DFT results

crystal  symmetry  theory  remark  result
Cd2Hg4S5Te  P3  PET-OMat-S (machine-learned potential)  -  elastic constant C44 13.24 GPa; highest zone-centre vibration of the computed cell 261.2 cm⁻¹; Poisson's ratio (Hill average) 0.353; longitudinal speed of sound in a polycrystal 3.232 km/s; transverse speed of sound in a polycrystal 1.540 km/s; elastic Debye temperature 169.3 K
Al3Pt4Sc  R-3m  MACE-MPA-0 (machine-learned potential)  -  elastic constant C44 32.89 GPa; Poisson's ratio (Hill average) 0.389; longitudinal speed of sound in a polycrystal 4.056 km/s; transverse speed of sound in a polycrystal 1.726 km/s; elastic Debye temperature 231.8 K
CoCrPt2  P4/mmm  HSE06  doubtful  elastic constant C44 110.2 GPa; Poisson's ratio (Hill average) 0.302; longitudinal speed of sound in a polycrystal 4.095 km/s; transverse speed of sound in a polycrystal 2.179 km/s; elastic Debye temperature 297.7 K
AuNb2Ta3  P4/mmm  PET-OMAD-S (machine-learned potential)  -  elastic constant C44 50.31 GPa; Poisson's ratio (Hill average) 0.391; longitudinal speed of sound in a polycrystal 3.999 km/s; transverse speed of sound in a polycrystal 1.693 km/s; elastic Debye temperature 219.5 K
B4CO4  I-4  MACE-MPA-0 (machine-learned potential)  -  elastic constant C44 210.6 GPa; Poisson's ratio (Hill average) 0.177; longitudinal speed of sound in a polycrystal 12.23 km/s; transverse speed of sound in a polycrystal 7.667 km/s; elastic Debye temperature 1315 K
AlS2Sn  I4/mcm  PET-OMat-S (machine-learned potential)  -  elastic constant C44 10.99 GPa; Poisson's ratio (Hill average) 0.342; longitudinal speed of sound in a polycrystal 3.994 km/s; transverse speed of sound in a polycrystal 1.959 km/s; elastic Debye temperature 226.7 K
CaPt5Y4  P4/mmm  PET-OMAD-S (machine-learned potential)  -  elastic constant C44 39.13 GPa; Poisson's ratio (Hill average) 0.330; longitudinal speed of sound in a polycrystal 3.674 km/s; transverse speed of sound in a polycrystal 1.853 km/s; elastic Debye temperature 225.7 K
Ag2NaSe2Tl  P-3m1  SevenNet-0 (machine-learned potential)  -  elastic constant C44 6.94 GPa; Poisson's ratio (Hill average) 0.395; longitudinal speed of sound in a polycrystal 2.386 km/s; transverse speed of sound in a polycrystal 0.994 km/s; elastic Debye temperature 113.5 K
IrAu8  I4/mmm  PET-OMAD-S (machine-learned potential)  -  elastic constant C44 38.46 GPa; Poisson's ratio (Hill average) 0.428
BaCaGe2Zn2  P-3m1  PET-OMAD-S (machine-learned potential)  -  elastic constant C44 34.22 GPa; Poisson's ratio (Hill average) 0.199; longitudinal speed of sound in a polycrystal 4.177 km/s; transverse speed of sound in a polycrystal 2.561 km/s; elastic Debye temperature 293.7 K
Bi2KMg2Rb  P4mm  r2SCAN  -  elastic constant C44 9.10 GPa; Poisson's ratio (Hill average) 0.239; longitudinal speed of sound in a polycrystal 2.859 km/s; transverse speed of sound in a polycrystal 1.674 km/s; elastic Debye temperature 169.2 K
SSe2TeZn4  I-42m  SevenNet-l3i5 (machine-learned potential)  -  elastic constant C44 30.69 GPa; highest zone-centre vibration of the computed cell 271.2 cm⁻¹; energy of mixing from Zn4Se3Te and Zn4S3Te in the I-42m structure -1.939 meV/atom; Poisson's ratio (Hill average) 0.335; longitudinal speed of sound in a polycrystal 4.160 km/s; transverse speed of sound in a polycrystal 2.074 km/s
O6SbSnY  P-31m  SevenNet-0 (machine-learned potential)  -  elastic constant C44 49.16 GPa; highest zone-centre vibration of the computed cell 633.1 cm⁻¹; Poisson's ratio (Hill average) 0.305; longitudinal speed of sound in a polycrystal 5.664 km/s; transverse speed of sound in a polycrystal 3.003 km/s; elastic Debye temperature 416.6 K
Co3FeNi3  P63/m  MACE-MPA-0 (machine-learned potential)  -  elastic constant C44 74.00 GPa; Poisson's ratio (Hill average) 0.299; longitudinal speed of sound in a polycrystal 6.052 km/s; transverse speed of sound in a polycrystal 3.240 km/s; elastic Debye temperature 483.2 K
Sc4In2O  I4/mmm  SevenNet-0 (machine-learned potential)  doubtful: it relaxed to a cell whose proportions differ from the given one's by over 8%  elastic constant C44 0.72 GPa; Poisson's ratio (Hill average) 0.429; longitudinal speed of sound in a polycrystal 4.445 km/s; transverse speed of sound in a polycrystal 1.566 km/s; elastic Debye temperature 191.3 K
CSnY2  P63/mmc  PET-OMat-S (machine-learned potential)  -  elastic constant C44 39.96 GPa; Poisson's ratio (Hill average) 0.234; longitudinal speed of sound in a polycrystal 4.893 km/s; transverse speed of sound in a polycrystal 2.881 km/s; elastic Debye temperature 336.3 K
LaPdGa  P-6m2  MACE-MPA-0 (machine-learned potential)  -  elastic constant C44 25.35 GPa; Poisson's ratio (Hill average) 0.398
In3GaTe4  R-3m  PET-MAD-S 1.6 (machine-learned potential)  -  elastic constant C44 21.19 GPa; Poisson's ratio (Hill average) 0.300; longitudinal speed of sound in a polycrystal 3.088 km/s; transverse speed of sound in a polycrystal 1.651 km/s; elastic Debye temperature 178.6 K
ordered Sc0.875In0.125N  P4/mmm  PET-MAD-S 1.6 (machine-learned potential)  -  elastic constant C44 159.1 GPa; Poisson's ratio (Hill average) 0.189
Ca2Pd6As3  P-62m  SevenNet-0 (machine-learned potential)  -  elastic constant C44 19.61 GPa; Poisson's ratio (Hill average) 0.394; longitudinal speed of sound in a polycrystal 3.834 km/s; transverse speed of sound in a polycrystal 1.607 km/s; elastic Debye temperature 202.4 K
RuSiY  P4/nmm  PET-OMAD-S (machine-learned potential)  -  elastic constant C44 42.06 GPa; Poisson's ratio (Hill average) 0.278; longitudinal speed of sound in a polycrystal 5.186 km/s; transverse speed of sound in a polycrystal 2.875 km/s; elastic Debye temperature 359.2 K
CaPd12  P6/mmm  GFN1-xTB (tight binding)  -  elastic constant C44 16.85 GPa; Poisson's ratio (Hill average) 0.420
Ag2CaS4Sn  I-42m  MACE-MPA-0+D3(BJ) (machine-learned potential)  doubtful: it relaxed to a cell whose proportions differ from the given one's by over 8%  elastic constant C44 12.68 GPa; Poisson's ratio (Hill average) 0.414
W2CoPt  I4/mmm  MACE-MPA-0 (machine-learned potential)  -  elastic constant C44 173.0 GPa; Poisson's ratio (Hill average) 0.313
Ba3As2O2Se6  P-3m1  r2SCAN  -  elastic constant C44 12.54 GPa; Poisson's ratio (Hill average) 0.345; longitudinal speed of sound in a polycrystal 2.988 km/s; transverse speed of sound in a polycrystal 1.452 km/s; elastic Debye temperature 157.6 K
RbScTe2  P63/mmc  MACE-MPA-0+D3(BJ) (machine-learned potential)  -  elastic constant C44 21.71 GPa; Poisson's ratio (Hill average) 0.246; longitudinal speed of sound in a polycrystal 3.526 km/s; transverse speed of sound in a polycrystal 2.046 km/s; elastic Debye temperature 210.6 K
Mg3Zr4  P63/m  EAM (force field)  -  elastic constant C44 28.57 GPa; Poisson's ratio (Hill average) 0.347; longitudinal speed of sound in a polycrystal 5.399 km/s; transverse speed of sound in a polycrystal 2.615 km/s; elastic Debye temperature 312.0 K
Cu2MgSnTe4  P-42m  HSE06  -  elastic constant C44 26.15 GPa; Poisson's ratio (Hill average) 0.309
Co2Ag3Cu3  R-3m  PET-OMat-S (machine-learned potential)  -  elastic constant C44 31.79 GPa; Poisson's ratio (Hill average) 0.359
Mg2Pt3Si  R-3m  PET-OMAD-S (machine-learned potential)  -  elastic constant C44 49.05 GPa; Poisson's ratio (Hill average) 0.306; longitudinal speed of sound in a polycrystal 4.665 km/s; transverse speed of sound in a polycrystal 2.465 km/s; elastic Debye temperature 326.4 K
CaGa3Mg  I-4m2  MACE-MPA-0 (machine-learned potential)  -  elastic constant C44 27.21 GPa; Poisson's ratio (Hill average) 0.251; longitudinal speed of sound in a polycrystal 4.214 km/s; transverse speed of sound in a polycrystal 2.431 km/s; elastic Debye temperature 289.6 K
Ca4Pd2N  I4/mmm  PET-OMat-S (machine-learned potential)  -  elastic constant C44 13.93 GPa; Poisson's ratio (Hill average) 0.311; longitudinal speed of sound in a polycrystal 4.464 km/s; transverse speed of sound in a polycrystal 2.340 km/s; elastic Debye temperature 270.6 K